DFT results

Task: estimate the MACE-MPA-0 (machine-learned potential) result for LaLuAl$_2$O$_6$ (I$\bar{4}$2m, #121).
Answer: volume 10.6 Å³/atom